First-principles data

compound; case; method; result
[Ge(OH)3]− in water; trigonal pyramidal, singlet; B3LYP-D4/C-PCM with no outer waters; "r(O–H) for the most positive H 0.969 angstrom; zero-point energy 98.7 kJ mol⁻¹; harmonic wavenumber of the Ge–ligand breathing mode (symmetric stretch) 517 1/cm; Ge coordination number 3"
C3H6O3(aq); "singlet, protonated at alcohol O and carboxyl O; ligand, in any protonation state: L-lactate"; B3LYP-D4/C-PCM with no outer waters; "r(O–H) for the most positive H 0.983 angstrom; zero-point energy 247.4 kJ mol⁻¹"
[Te(OH)6] in aqueous solution; octahedral, singlet; B3LYP-D4/C-PCM with no outer waters; "r(O–H) for the most positive H 0.975 angstrom; zero-point energy 211.6 kJ mol⁻¹; harmonic wavenumber of the Te–ligand breathing mode (symmetric stretch) 566 1/cm; Te coordination number 6"
[VO2(C2H3O2)(OH)]− in water; "tetrahedral, singlet, ligand bound by 1 carboxyl O; ligand, in any protonation state: acetate"; B3LYP-D4/C-PCM with no outer waters; "r(O–H) for the most positive H 0.972 angstrom; zero-point energy 182.8 kJ mol⁻¹; V coordination number 4"
[Pd(OH)3(H2O)]− in water; square planar, singlet; B3LYP-D4/C-PCM with no outer waters; "r(O–H) for the most positive H 0.972 angstrom; zero-point energy 164.1 kJ mol⁻¹; Pd coordination number 4"
aqueous [SbF3(OH)3]⁻; octahedral, singlet; B3LYP-D4/C-PCM with no outer waters; "r(O–H) for the most positive H 0.972 angstrom; zero-point energy 119.1 kJ mol⁻¹; Sb coordination number 6"
aqueous [Ca(HO2)(H2O)6]⁺; "distorted dodecahedral, singlet, ligand bound by 1 O and 1 OH, protonated at coordinated O; ligand, in any protonation state: peroxide"; B3LYP-D4/C-PCM with no outer waters; "r(O–H) for the most positive H 0.969 angstrom; zero-point energy 411.7 kJ mol⁻¹; Ca coordination number 8"
[Ga(NH3)4(H2O)2]³⁺(aq); octahedral, singlet; B3LYP-D4/C-PCM with no outer waters; "r(O–H) for the most positive H 0.973 angstrom; zero-point energy 543.9 kJ mol⁻¹; Ga coordination number 6"
[Zr(CHO2)(OH)3(H2O)2] in aqueous solution; "distorted octahedral, singlet, ligand bound by 1 carboxyl O; ligand, in any protonation state: formate"; B3LYP-D4/C-PCM with no outer waters; "r(O–H) for the most positive H 0.971 angstrom; zero-point energy 281.8 kJ mol⁻¹; Zr coordination number 6"
aqueous [Ga(C7H5O2)(H2O)5]²⁺; "octahedral, singlet, ligand bound by 1 carboxyl O; ligand, in any protonation state: benzoate"; B3LYP-D4/C-PCM with no outer waters; "r(O–H) for the most positive H 0.974 angstrom; zero-point energy 606.8 kJ mol⁻¹; Ga coordination number 6"
[WO2F(OH)2(H2O)]− in water; distorted octahedral, singlet; B3LYP-D4/C-PCM with no outer waters; "r(O–H) for the most positive H 0.971 angstrom; zero-point energy 153.3 kJ mol⁻¹; W coordination number 6"
aqueous [HfF5(OH)]²⁻; octahedral, singlet; B3LYP-D4/C-PCM with no outer waters; "r(O–H) for the most positive H 0.966 angstrom; zero-point energy 51.8 kJ mol⁻¹; Hf coordination number 6"
aqueous [Mn(OH)(H2O)5]⁺; octahedral, sextet; B3LYP-D4/C-PCM with no outer waters; "r(O–H) for the most positive H 0.971 angstrom; zero-point energy 341.2 kJ mol⁻¹; Mn coordination number 6"
aqueous [MoO2(HPO4)(H2PO4)(OH)(H2O)]²⁻; "distorted octahedral, singlet, ligand bound by 2 phosphoryl O, protonated at phosphoryl O ×3; ligand, in any protonation state: phosphate"; B3LYP-D4/C-PCM with no outer waters; "r(O–H) for the most positive H 0.972 angstrom; zero-point energy 296.2 kJ mol⁻¹; Mo coordination number 6"
[WO2(OH)(H2O)3]⁺ in aqueous solution; distorted octahedral, singlet; B3LYP-D4/C-PCM with no outer waters; "r(O–H) for the most positive H 0.974 angstrom; zero-point energy 247.4 kJ mol⁻¹; W coordination number 6"
aqueous [Co(C6H5N3)(H2O)5]²⁺; "octahedral, quartet, ligand bound by 1 ring N, protonated at ring N; ligand, in any protonation state: benzotriazole"; B3LYP-D4/C-PCM with no outer waters; "r(O–H) for the most positive H 0.971 angstrom; zero-point energy 608.3 kJ mol⁻¹; Co coordination number 6"